First-principles data

| crystal | system | theory | remark | quadrupole coupling C_Q of ¹⁷O [MHz] |
|---|---|---|---|---|
| amorphous InGaO_x (In/Ga = 2/1) | O atom (bonded to 2 In and 1 Ga; 3.46 Å from the defect) at interstitial H (charge +1; as a hydroxyl; nearest metals Ga at 2.4 Å, In at 2.4 Å, Ga at 2.6 Å, Ga at 2.6 Å and In at 2.8 Å) | HSE06 on r2SCAN geometries | such values missed their lab check; a learned potential made the glass; includes a lasting rearrangement of the glass | 5.52 |
| a-In–Ga–Zn–O with cation ratio In:Ga:Zn = 3:2:1 | O atom (bonded to 2 Ga and 2 Zn; 3.89 Å from the defect) at an O vacancy holding two H (charge 0; as two H on metals; the missing O was bonded to 2 In, 1 Ga and 1 Zn; nearest metals Zn at 1.9 Å, Ga at 2.1 Å, In at 2.5 Å, In at 3.1 Å and In at 3.6 Å) | LAK on r2SCAN geometries | such values missed their lab check; a learned potential made the glass | -3.38 |
| amorphous form of InGaZnO4 | O atom (bonded to 2 In, 1 Ga and 1 Zn at 1.85 to 2.42 Å), melt-quench model no. 6, without defects | HSE06 on r2SCAN geometries | such values missed their lab check; a learned potential made the glass | -2.86 |
| amorphous Ga-Zn oxide (Ga:Zn = 2:1) | O atom (bonded to 2 Ga and 1 Zn; 2.45 Å from the defect) at interstitial H (charge -1; as a hydroxyl; nearest metals Ga at 2.4 Å, Ga at 2.4 Å, Ga at 2.5 Å, Ga at 2.5 Å and Ga at 2.6 Å) | LAK on r2SCAN geometries | such values missed their lab check; a learned potential made the glass; metals trap two of the electrons, and in HSE06 such forms are almost never as stable as charge +1 | 5.48 |